diamond cubic elemental silicon, Pt_Si-Liᵢ complex, charge -1, spin 1, about Cs symmetry, nucleus: Pt with 4 Si at 2.32 to 2.35 Å and 1 Li at 2.45 Å, part of the defect and with the most spin by DD-PBE0 on HSE06 geometries (remark: transition-metal guests' couplings missed their lab check; the ground state is unsure; sensitive to the k-mesh; rough, as it's sensitive to the k-mesh; the orbital term is left out, and may be large) -> axial hyperfine parameter b for platinum-195 (defined by A∥ = a + 2b) -104 MHz